Task: estimate the WC result for tetragonal BiPb2TaO6 in I4/m, No. 87.
Answer: calculated smallest direct gap 1.805 eV

Q: What does rev-vdW-DF2 give for tetragonal divanadium nitride in P4_2/mnm, No. 136?
A: The formation energy is -1.00 eV/atom.
As measured, V2N (P-31m) has a formation enthalpy of -0.9138 eV/atom (298 K).

Q: What does MS2 give for monoclinic KSc2NbO6 in C2/m, No. 12 (remark: doubtful: it includes the strain energy of another functional's geometry)?
A: The formation energy is -3.09 eV/atom.

Q: What does DFT-HSE06 give for tetragonal Ti5Au in P4/mmm, No. 123?
A: The density of states within about 0.2 eV of the Fermi level is 0.720 states/eV per atom.

Q: What does GAM give for CrNiF6 in R-3 (-3% biaxial strain in the (0001) plane, other dimensions held)?
A: The largest spin moment on one atom is 2.341 μB, the energy relative to the unstrained cell is 6.904 meV/atom and the mean in-plane stress, positive in tension is -2.727 GPa.

Task: estimate the SOGGA11 result for trigonal Cd6Rh2Pt in P-3m1, No. 164.
Answer: density of states within about 0.2 eV of the Fermi level 0.418 states/eV per atom

Task: estimate the DFT-r2SCAN result for Fe2Si8As3P5 in P1 (P1 order with 42% unlike pairs).
Answer: volume 16.6 Å³/atom

Q: What does DFT-r2SCAN give for trigonal barium disilicide in P-3m1, No. 164 ((11-20) biaxial strain, ε = -0.75%)?
A: The strain normal to the (11-20) plane is 0.394 %.

Q: What does HSEsol give for triclinic ordered Mg0.5Zn0.5S in P1, No. 1 (ordered, space group Cm)?
A: The calculated band gap is 3.69 eV.

Q: What does optB88-vdW give for Cd2PtSn in Cmc21?
A: The density of states within about 0.2 eV of the Fermi level is 0.352 states/eV per atom.

Q: What does PET-OMAD-S (machine-learned potential) give for cubic Ba4As2S in Fd-3m, No. 227 (constrained to the Ba4P2S lattice)?
A: The shear modulus (Hill average) is 12.10 GPa, the Young's modulus (Hill average) is 32.41 GPa, the elastic constant C11 is 51.07 GPa, the elastic constant C12 is 24.74 GPa, the elastic constant C44 is 11.45 GPa and the Poisson's ratio (Hill average) is 0.339.

Q: What does DFT-PBEsol give for rhombohedral KNaBeGeCl6 in R3, No. 146 ((0001) biaxial strain, ε = +1%)?
A: The energy relative to the unstrained cell is 0.138 meV/atom and the mean in-plane stress, positive in tension is 0.201 GPa.